At the PBEsol level, P replacing Cu at the (211) twin in θ CuAl2 (one solute atom per 0.74 nm²) (remark: not checked against measurements) shows a segregation energy from a substitutional site in bulk CuAl2 (negative if bound) (most stable site) of -0.20 eV.